tungsten in Pm-3n, No. 223, carbon interstitial migration, in 1 bar CH$_4$ + 1 bar H$_2$, dilute limit assumed, compound phases excluded
functional: PBEsol + harmonic transition-state theory on rescaled r²SCAN geometries and vibrations
remark: the same calculation in r2SCAN missed its lab check on diffusivities
log₁₀ of the permeability Φ (atoms m⁻¹ s⁻¹) at 100 °C: -19.4
log₁₀ of the permeability Φ (atoms m⁻¹ s⁻¹) at 400 °C: 1.7
log₁₀ of the permeability Φ (atoms m⁻¹ s⁻¹) at 800 °C: 11.7

pristine anatase TiO$_2$(101), ordered monolayer of the carboxylic acid C13H23F3O2 (R-COOH → RCOO* + H*, R = 12,12,12-trifluorododecyl, H* on a surface anion), grafting density 3.88 molecules/nm², 3 per simulation cell
functional: optB88-vdW on rev-vdW-DF2 geometries
remark: not checked against measurements; protons moved, so the layer isn't quite the equation's product
grafting energy per molecule from the vapour onto the ungrafted surface (favourable when negative): -2.78 eV

near-interface V_N, Si$_3$N$_4$ on the polar faces of Al$_{0.25}$Ga$_{0.75}$N, 5.0 Å deep in a-Si$_3$N$_4$ beyond interface no. 1 (metal-polar Al$_{0.25}$Ga$_{0.75}$N(0001)), site bound to 3 Si
functional: HSE06
remark: one site in one model; includes a wider rearrangement of the stack; this method missed its lab check
(0/-1) charge transition level above the a-Si$_3$N$_4$ VBM: 2.67 eV
thermodynamic transition level (0/-1), energy below the conduction band minimum of amorphous Si$_3$N$_4$: 1.77 eV

F-covered monoclinic ZrO$_2$(-111), 18.0 F atoms/nm², reaction ZrBr* + F* + SiBr4(g) → ZrBr2* + SiFBr3(g) at a top Zr atom (originally bonded to 6 F; already out on the surface, 6.4 Å from its lattice site), 1.33 nm² cell of a rebuilt version of the surface
functional: ωB97M-V//r²SCAN+rVV10
remark: not checked against measurements; the surface has many rebuilt forms, and lower ones may exist; the surface is metastable, as it has a lower form
reaction energy of ligand uptake: -0.27 eV

a-GaZnO (Ga:Zn = 2:1), O atom (bonded to 2 Ga and 1 Zn; 2.68 Å from the defect) at an O vacancy (charge 0; the missing O was bonded to 3 Ga; nearest metals Ga at 1.6 Å, Ga at 1.7 Å, Zn at 3.4 Å, Zn at 3.4 Å and Ga at 3.5 Å)
functional: LAK on r²SCAN geometries
remark: such values missed their lab check; a learned potential made the glass; includes a lasting rearrangement of the glass
C_Q(¹⁷O): 4.72 MHz

SiO2 on Si(001) under 1.5% biaxial compression, Si dangling bond (backed by three Si) (charge 0; spin moment 1 μB; 0.9 Å into the Si from the interface; nearest its centre are Si at 0.0 Å, Si at 2.3 Å and Si at 2.3 Å) in a stack
functional: PBEsol on HSE06 geometries
remark: atoms' shifts narrowly missed their lab check; one small model of the interface
defect-induced Si 2p BE shift in the initial-state approximation (one atom, 0.0 Å from the defect center): 0.26 eV
defect-induced Si 2p core-level binding energy shift (initial-state approximation, mean of 2 atoms at 2.3 Å from the defect centre): 0.02 eV
defect-induced Si 2p BE shift in the initial-state approximation (one atom, 2.4 Å from the defect center): 0.08 eV
defect-induced O 1s BE shift in the initial-state approximation (one atom, 3.2 Å from the defect center): 0.03 eV
defect-induced O 1s BE shift in the initial-state approximation (one atom, 3.3 Å from the defect center): 0.01 eV
defect-induced Si 2p core-level binding energy shift (initial-state approximation, mean of 2 atoms at 3.4 Å from the defect centre): 0.03 eV

alpha-SnO in P4/nmm, In on Sn's site next to N on O's site, charge -1, Cs symmetry, local vibrational mode: the 2nd highest of 2, mainly a stretch of Sn-N
functional: r2SCAN
remark: its lab check passed, but had no case like this; may lie within the host's longitudinal optical band
wave number within the harmonic approximation: 566 cm⁻¹
harmonic frequency ω with nitrogen-15 substituted for the defect's nitrogen-14 atom: 554 cm⁻¹

perovskite cell of 8 BaTiO$_3$ units with co-substitution of 1 Ba by La and 1 O by N, lowest-energy configuration found, zero stress, space group Cm, pseudocubic axes with a ≤ b ≤ c
functional: PBEsol
remark: not checked against measurements; the cell is polar, so this may be a frozen ferroelectric's response; includes local shifts around the defects
ionic polarization calculated from formal charges: 22.1 μC/cm2

gaseous Sc(SiH3)Cl2, name: dichloro(silyl)scandium
functional: binary-encounter-Bethe (BEB) theory on G0W0 levels//ωB97X-D3(BJ)
remark: not checked against measurements
k$_{iz}$ (Maxwellian, T$_e$ = 2 eV): 4.5e-16 m³/s
k$_{iz}$ (Maxwellian, T$_e$ = 3 eV): 3.8e-15 m³/s
k$_{iz}$ (Maxwellian, T$_e$ = 5 eV): 2.5e-14 m³/s
k$_{iz}$ (Maxwellian, T$_e$ = 10 eV): 1.2e-13 m³/s

w-aluminum nitride, complex of a germanium substitutional on aluminum and a beryllium substitutional on aluminum ($\mathrm{Ge_{Al}}$–$\mathrm{Be_{Al}}$), charge -1, spin 1/2, about Cs symmetry, nucleus: N with 3 Al at 1.86 to 1.89 Å and 1 Ge at 2.00 Å, 2.0 Å from the atom with the most spin, mean of 2 alike
functional: HSE06
remark: this charge is never the stable one
smallest-magnitude principal value of the ¹⁴N hyperfine tensor: 73.3 MHz
nitrogen-14 hyperfine interaction tensor eigenvalue with the middle absolute value: 73.5 MHz
largest-magnitude principal component of the nitrogen-14 hyperfine interaction: 91.6 MHz
core-polarization contribution to the ¹⁴N isotropic hyperfine coupling constant: -4.76 MHz

alpha-alumina in R-3c, No. 167, complex of a gallium substitutional on aluminum and a carbon substitutional on oxygen ($\mathrm{Ga_{Al}}$–$\mathrm{C_{O}}$), charge +3, spin 1/2, about C1 symmetry, nucleus: Al with 5 O at 1.76 to 2.08 Å and 1 C at 2.16 Å, 2.16 Å from the atom with the most spin
functional: DD-PBE0 on HSE06 geometries
remark: the isotropic part lacks core polarization
²⁷Al Fermi contact coupling A$_{iso}$: 29.2 MHz
²⁷Al anisotropic hyperfine constant b (A∥ = a + 2b): 5.25 MHz

gas-phase reaction Ir(Me-amd)(CO)$_2$ + Cl → Ir(CH$_3$NC(CH$_3$)NCH$_2$)(CO)$_2$ + HCl, Me-amd: N,N'-dimethylacetamidinate
functional: r²SCAN-D4//ωB97X-D3(BJ)
remark: the same calculation in ωB97M-V missed its lab check on activation energies; the saddle lies below the separated products
ΔH‡(298 K) relative to separated reactants on the doublet surface: -93.1 kJ mol⁻¹

unpassivated Ta(110) surface, reaction OMe* → H2C=O* + H* (ligand's decomposition on a metal; following MeOH → OMe* + H), surface supercell of 1.23 nm²
functional: transition-state theory on rev-vdW-DF2//r²SCAN+rVV10
log10(k/s⁻¹) at 100 °C: 2.8
log10(k/s⁻¹) at 200 °C: 4.9
log10(k/s⁻¹) at 300 °C: 6.2
log10(k/s⁻¹) at 400 °C: 7.1

Ga adatom on bare InAs(110)
functional: rev-vdW-DF2
remark: the same calculation in r2SCAN+rVV10 missed its lab check on metal adatoms
adsorption energy relative to the free atom (negative = bound): -1.948 eV

a regular C-C bond with added 2 H near the interface of SiO2 on the polar faces of 4H-SiC (model 4), 1.1 Å into the 4H-SiC from interface 1, the Si face, (0001), of 4H-SiC against SiO2
functional: r2SCAN
remark: one site in one model; a metastable level in HSE06; the passivant doesn't stay bonded at the defect; its depth differs with its charge; the same calculation in HSE06 missed its lab check
E$_t$ − E$_v$ (+2/+1), 4H-SiC: 0.52 eV

bare amorphous InGaZnO4, band of the umbrella of CH3 bonded to Al (the higher in wavenumber of 2 such; one mode per cell) at the reacting site before the step AlMe2* → AlMe* + Me* (earlier: AlMe3 monomer dissociates at its bond to Me), 1.2 nm² cell
functional: PBEsol
remark: such values missed their lab check in r2SCAN+rVV10; one small patch, and a learned potential made the glass
wave number (harmonic): 1150 cm⁻¹

hydroxylated m-HfO$_2$(-111) with 2.3 terminal and 2.3 bridging OH groups per nm², band of the bend of CH bonded to two C and Ru (mixed with the C-C stretch of CH bonded to two C and Ru; the 4th highest in wavenumber of 6 such; 2 modes per cell) at the reacting site after the step O-H* + RuCp2 → O-Ru(C5H5)* + CpH, simulation cell of 1.3 nm²
functional: PBEsol
remark: not checked against measurements; the product may have lower forms
IR intensity per cell with the field normal to the surface: 0.7 km/mol

aqueous cleavage of the In-O bond of [In(OH)3-OSi(OH)3]⁻ (a cluster model of a silicate of In) by HF with H3O⁺, microsolvated by 3 additional H2O, c(preassociated etchant) = 1 mol/L, entering ligand first adds to the metal center
functional: r²SCAN-D4/SMD//B3LYP-D4
remark: this method missed its lab check; includes the metal's uptake of water; the metal may hold too few waters; forms with a further bridge, which can be much lower, were left out
product-complex free energy at 25 °C, referenced to the free reactants: -97.8 kJ mol⁻¹

TiSi$_2$O$_6$ (amorphous), reaction Si-O + H2O → Si-OH + H-O of one molecule with one Si-O bond, one 1.64 Å bond screened for low product energy, nearest neighbours 4 O for the attacked Si and 1 Si plus 1 Ti for the leaving O, whose bond angle is 140°
functional: PBE0-D3(BJ) on r²SCAN+rVV10 geometries
remark: the same calculation in r2SCAN+rVV10 missed its lab check on reaction energies; a learned potential made the glass; the search is unsure in glasses with a metal
Δ$_r$E relative to the infinitely separated molecule and glass, negative if exoergic: -1.14 eV

(CH$_3$)$_3$CNH$_2$* → CH$_3$C(CH$_2$)(CH$_3$)NH$_2$* + H* on Ru(0001) already carrying 7.9 × 10¹⁴ NH/cm², A = 1.02 nm²
functional: optB88-vdW//rev-vdW-DF2
remark: the same calculation in rev-vdW-DF2 missed its lab check on clean surfaces' barriers; any barrier to entering the layer is left out
E$_{TS}$ relative to the gas-phase reactant: 0.09 eV

Ir/Pt(100) (single adatom)
functional: transition-state theory on RPBE with r²SCAN+rVV10's prefactor
remark: the same calculation in r2SCAN+rVV10 missed its lab check on barriers; functionals disagree on its spin; the prefactor is assumed, and may be tenfold off
site-exchange rate per path with a top-layer atom, 25 °C: 6.6e+09 s⁻¹
site-exchange rate per path with a top-layer atom, 100 °C: 2.2e+10 s⁻¹
site-exchange rate per path with a top-layer atom, 250 °C: 8.3e+10 s⁻¹

HfO$_2$:La (Pca2₁, 6.25% cation-site substitution, 1.56% of O sites vacant for charge balance), epitaxially strained to the (001) plane of the polar phase at +3% biaxial strain, in its own lowest-energy orientation, single Hf$_{30}$La$_2$O$_{63}$ SQS
functional: r²SCAN+rVV10
volume/cation: 34.95 Å^3
half the trace of the in-plane stress tensor (tensile positive): 7.4 GPa

SiBrI* dissociation into SiBr* + I* on ScSi(010) (Sc/Si termination, c < a < b setting)
functional: harmonic transition-state theory on r²SCAN+rVV10//rev-vdW-DF2
remark: the same calculation in rev-vdW-DF2 missed its lab check on barriers; an adsorbate has partly split; no saddle was found on the path; further bonds break past the saddle
lg(k$_{rev}$/s⁻¹) at 300 °C, site-normalised, unit coverages: -3.7

tin at a Σ3 (112)[1-10] symmetrical tilt grain boundary in face-centered cubic iridium, dopant on Ir site, 5.52 dopant atoms/nm²
functional: r2SCAN
min. Sn-Ir interatomic distance, d$_{min}$: 2.68 Å
smallest distance between two Sn atoms: 2.72 Å
Q$_{Bader}$ of solute Sn: 0.93 e
extra boundary-normal displacement of the grains compared with the clean boundary (positive = expansion): 0.24 Å